La-substituted GaN in the layered hexagonal phase, kept flat, with La at 16.7% cation-site occupancy, epitaxially strained to the (0001) plane of the wurtzite phase at 0% biaxial strain, single Ga$_{40}$La$_{8}$N$_{48}$ SQS
functional: GGA-PBEsol
remark: not checked against measurements
unit-cell parameter a: 3.316 Å
cell parameter c: 5.451 Å

cubic diamond (C), (V$_{C}$ + N$_{C}$) complex, charge -1, spin 1, about C3v symmetry, nucleus: C with 4 C at 1.49 to 1.55 Å, 1.49 Å from the atom with the most spin, mean of 3 alike
functional: r²SCAN on HSE06 geometries
net spin within the atom's Voronoi cell: -0.009 electrons

atomic N adsorbed on GaN(0001) where three quarters of the top Ga atoms bear OH and one quarter bear H$_{2}$O, coverage of 0.95 nm⁻²
functional: r²SCAN+rVV10
remark: not checked against measurements; the slab has an unscreened polarization field; the surface is metastable, as it has a lower form; at best metastable, as a reacted form is lower in r2SCAN+rVV10; a bond of the surface opens
E$_{slab}$+ads − E$_{slab}$ − E$_{ads}$,free: -1.07 eV
adsorption energy using one-half the total energy of free N$_{2}$ as the zero: 3.72 eV

gaseous BeBr⁻, singlet, anion of: beryllium monobromide
functional: ωB97X-D3(BJ)
q$_{Hirshfeld}$(Be): -0.54 e
q$_{Hirshfeld}$(Br): -0.46 e

elementary step MoO(OH)Br$_{2}$* + * → MoOBr$_{2}$* + OH* on tetragonal MoSi$_{2}$(112) with Si termination
functional: rev-vdW-DF2
remark: this method missed its lab check; the surface itself rearranges
forward activation barrier from the adsorbed reactant: 0.14 eV

elementary reaction SiH$_{4}$* → SiH$_{3}$* + H* on the Si-terminated (111) surface of C54-phase TiSi$_{2}$ at a preadsorbed Br coverage of 8.8 nm⁻², supercell area of 1.36 nm²
functional: rev-vdW-DF2
remark: this method missed its lab check on clean surfaces' barriers; the layer has a lower arrangement that the search missed; the barrier may be too high, as the path starts above the reactants' lowest state; the surface itself rearranges; counts from the reactant's rearranged layer; the top may be too high, as its layer is in a higher form than the reactant's; the search may have missed a lower arrangement of the layer; may include a further rebuilding of the surface; the layer is metastable; the clean surface's value is doubtful
coverage-induced shift of the transition-state energy from its clean-surface value, both relative to the gas phase: 1.34 eV

O at an interstitial site in low-density amorphous InGaZnO$_{4}$, ρ = 5.24 g cm⁻³, peroxide-type site, coordination in charge state 0: O_a (Ga 1.89 Å, Zn 2.11 Å), O_b (Ga 1.93 Å, Zn 2.18 Å), Fermi level: CBM, reference: ½O$_{2}$
functional: r²SCAN
remark: a learned potential made the glass; not checked against measurements, and a related check on crystals missed; one site in one model
formation energy of the defect in the 0 charge state: 0.63 eV
formation energy of the defect in the -2 charge state: -1.29 eV

interstitial oxygen near the interface between amorphous Al$_{2}$O$_{3}$ and the underlying amorphous InGaZnO$_{4}$, d = 2.3 Å from interface 1 into a-InGaZnO$_{4}$, bonding: 2 O (q = +2), 2 Ga + 1 Zn (q = -2)
functional: HSE
remark: one site in one model; a metastable level; the glass itself may hold the carrier; the defect moves or rebonds away from this site; not converged with the cell's size; this method missed its lab check
(0/-1) charge transition level above the VBM of amorphous InGaZnO$_{4}$: 1.93 eV
E$_{CBM}$(a-InGaZnO$_{4}$) − ε(0/-1): 0.69 eV
(0/-1) charge transition level above the VBM of amorphous Al$_{2}$O$_{3}$: 1.52 eV
E$_{CBM}$(a-Al$_{2}$O$_{3}$) − ε(0/-1): 3.92 eV

r-TiAl$_{2}$, r²SCAN geometry
functional: HSE06 + Boltzmann transport with a constant relaxation time
remark: the same calculation in r2SCAN missed its lab check on Hall coefficients for a constant mean free path; so anisotropic that a polycrystal's value can lie far from the mean
ordinary Hall effect (OHE) coefficient in a weak a-axis magnetic field at 295 K (negative for electrons): -0.116 ×10⁻¹⁰ m³/C
ordinary Hall resistivity per unit field ρ$_{H}$/B at 295 K for weak B along c (negative for electron-like conduction): -5.21 ×10⁻¹⁰ m³/C
orientation-averaged normal Hall coefficient at 295 K (low field, negative for n-type conduction): -1.81 ×10⁻¹⁰ m³/C

α-cristobalite SiO$_{2}$ (101) with silanol number α$_{OH}$ = 4.9 nm⁻² (single silanols), surface Si atom (bonded to 4 O; 1.4 Å below the surface's top heavy atom; one of 4 alike)
functional: r²SCAN+rVV10
shortest Si–O bond: 1.62 Å
max. Si-O bond distance: 1.63 Å

4H-SiC, Zn$_{Si}$ defect, most stable configuration of each charge state
functional: HSE
remark: not checked against measurements
V$_{rel}$ (q = -1, E$_{F}$ = VBM): 5.5 Å³
relaxation volume in charge state -1 with the Fermi level at the conduction band minimum: 5.1 Å³
∂E^f/∂ε$_{biax}$, (001) plane, tensile ε > 0, q = -1, E$_{F}$ = VBM: -86 meV/%
dE_f/dε for uniaxial stress ∥ [100] (ε > 0 in tension, q = -1, E$_{F}$ = E$_{VBM}$, min. over orientations): -70 meV/%
max ∂E$_{form}$/∂ε for [100] uniaxial stress, tension positive, maximum taken over orientations, charge state q = -1, ε$_{F}$ = VBM: -16 meV/%

tetragonal (P42/nmc) HfO2 with Y on 6.25% of the cation sites and Ta on 6.25% of the cation sites, stress-free, one quasi-random Hf28Y2Ta2O64 cell
functional: r²SCAN+rVV10
remark: the tetragonal cell is distorted, and is tetragonal only on average
volume/cation: 33.34 Å³

gaseous CrCp⁻, septet, anion of: (cyclopentadienyl)chromium
functional: B2GP-PLYP-D3(BJ)//ωB97X-D3(BJ)
remark: the quintet is spin-contaminated, so the true gap may differ much
septet → quintet electronic energy change ΔE$_{el}$: 0.48 eV

amorphous In-Ga-Zn-O (In:Ga:Zn = 1:3:6), Ga atom (bonded to 4 O; 3.73 Å from the defect) at interstitial H (charge -1; as a hydroxyl; nearest metals Zn at 2.5 Å, Ga at 2.5 Å, In at 2.6 Å, Zn at 2.6 Å and Zn at 2.9 Å)
functional: r²SCAN
remark: not checked against measurements; a learned potential made the glass; metals trap two of the electrons, and in HSE06 such forms are almost never as stable as charge +1; includes a lasting rearrangement of the glass; without the cell's charged background, about 0.2 eV higher per unit of positive charge; with the core hole its sign may differ
initial-state Ga 1s binding energy relative to the average for gallium in the defect-free film: -0.24 eV
ΔE$_{B}$(Ga 1s, initial state) with respect to the same site in the defect-free cell: -0.10 eV

transformation of surface-bound Ta(CH$_{3}$O)$_{3}$(NH$_{2}$) into surface-bound Ta(CH$_{3}$OH)(CH$_{3}$O)$_{2}$(NH) on the nitrogen-terminated (10-11) face of epsilon-TaN
functional: harmonic transition-state theory on RPBE//rev-vdW-DF2
log10 k$_{f}$(200 °C) in s⁻¹: 2.0
log10 k$_{f}$(300 °C) in s⁻¹: 4.1
log10 k$_{f}$(400 °C) in s⁻¹: 5.5
log₁₀ of the backward rate constant k$_{b}$ (s⁻¹) at 300 °C: 9.0

electron attachment to an isolated Sr(OH)$_{2}$ molecule with dissociation into neutral Sr(OH) and the OH⁻ anion
functional: ωB97M-V//ωB97X-D3(BJ)
remark: not checked against measurements
thermochemical onset at 0 K: 2.81 eV

a-Al$_{2}$O$_{3}$ with an OH site density of 7.2 sites/nm², reaction O-[C3H7Cl2Si]* + MoO2Cl2 → O-MoOCl2(O[C3H7Cl2Si])* at a full inhibitor layer of trichloro(propyl)silane (bound by Si(nPr)Cl3 + H* → SiC3H7Cl2* + HCl; 2.7 per nm²), surface cell area 1.11 nm²
functional: optB88-vdW//r²SCAN+rVV10
remark: not checked against measurements; an unconfirmed saddle; one patch of a glass that a learned potential made; the slab has a lower form
transition-state energy relative to the separated reactants: 0.23 eV
E$_{TS}$ − E$_{IS}$, with the adsorbed state as initial state (IS): 1.10 eV

Mo3Al (Pm-3n), Co on Al's site
functional: RPBE
remark: not checked against measurements
formation energy above that of the most favorable Co site, at the Mo-rich extreme where the formation energy of a native defect falls to zero: 0.00 eV
formation energy above that of the most favorable Co site, at the Al-rich extreme where the formation energy of a native defect falls to zero: 1.22 eV
ΔE$_{f}$ relative to the most stable Co site (midpoint chemical potentials): 0.00 eV

HfZrO4 (P-1), interstitial Ti, an ordered alloy
functional: r²SCAN with HSE06 band edges
remark: a lower state may be missing; less sure for a partly filled d or f shell; an unsure finite-size correction; the host's gap may be too narrow
transition level ε(+4/+3) measured from the VBM: 2.43 eV
transition level ε(+4/+3) measured down from the CBM: 2.95 eV

vacant O site in amorphous In–Zn oxide (In:Zn = 1:2)
functional: HSE
remark: a learned potential made the glass; not checked against measurements
σ over sites of the lowest single-hop barrier for vacancy migration, charge +2: 0.26 eV

the gas-phase reaction V(nPr)4 → V(nPr)3 + nPr
functional: PBE0-D3(BJ)
bond-breaking enthalpy at 298 K: 183.6 kJ/mol
entropy change of the reaction at 298 K and 1 bar: 185 J/(mol K)

amorphous In-Ga-Zn oxide (In:Ga:Zn = 2:1:2), In atom (bonded to 5 O; 3.91 Å from the defect) at interstitial H (charge -1; as H on metal; nearest metals Zn at 1.7 Å, Zn at 1.7 Å, In at 2.7 Å, In at 3.2 Å and Zn at 3.4 Å)
functional: LAK on r²SCAN geometries
remark: such values missed their lab check, which had only other elements; a learned potential made the glass; usually not the lowest form at this charge
QCC C_Q for In-115: 290 MHz

LaNi$_{2}$B$_{2}$C (I4/mmm, #139), r²SCAN geometry
functional: HSE
Fermi velocity averaged over the Fermi surface: 6.95 ×10⁵ m/s

isolated neutral Cu–Pb atom pair, lowest electronic state found, relative to the separated-atom limit
functional: scalar-relativistic LDA
remark: not checked against measurements; lacks spin-orbit coupling, which matters here
pair potential V(r) at r = 1.6 Å: 10.20 eV
pair potential V(r) at r = 1.8 Å: 2.031 eV
pair potential V(r) at r = 2 Å: -1.297 eV
pair potential V(r) at r = 2.2 Å: -2.529 eV